Calculated properties

Within HSE06 hybrid DFT, Al4PAs2Sb in Pmm2, No. 25 is found to have a calculated bandgap of 1.38 eV.
Within r2SCAN meta-GGA, InGa2AlSb4 in P-42m, No. 111 (-1% isotropic strain within the (001) plane) is found to have a calculated bandgap of 0.53 eV.
TaPtSi in P63mc was studied in r2SCAN+rVV10, where its calculated bandgap equals 0.00 eV.
Within HSEsol, LuGaB2O6 in R-3 is found to have a calculated bandgap of 6.72 eV.